Calculated properties

Task: estimate the PBEsol result for orthorhombic V5Ru (Cmmm, No. 65).
Answer: ΘD (elastic) 442.1 K

Q: What does SevenNet-l3i5 (machine-learned potential) give for Ce2Se2BrCl (P-4m2) (1 + 1 superlattice)?
A: The ΘD (elastic) is 231.8 K.

Task: estimate the PET-MAD-S 1.6 (machine-learned potential) result for In4SeS (R3m) (1 + 1 superlattice).
Answer: ΘD (elastic) 182.2 K

Q: What does PBEsol give for tetragonal Ca2LiCdGa6 (P-4m2, No. 115) (1/1 superlattice)?
A: The ΘD (elastic) is 305.1 K.

Task: estimate the MACE-MPA-0 (machine-learned potential) result for Hf2CoPt (P21/m).
Answer: ΘD (elastic) 231.0 K

Q: What does PET-MAD-S 1.6 (machine-learned potential) give for orthorhombic Ba2Au2In (Immm, No. 71)?
A: The ΘD (elastic) is 147.0 K.

Q: What does SOGGA give for hexagonal Ba2CuAgSb2 (P-6m2, No. 187) (1/1 superlattice)?
A: The ΘD (elastic) is 229.2 K.

Q: What does SevenNet-l3i5 (machine-learned potential) give for Sr2Al2Sn3 (C2/m)?
A: The ΘD (elastic) is 177.6 K.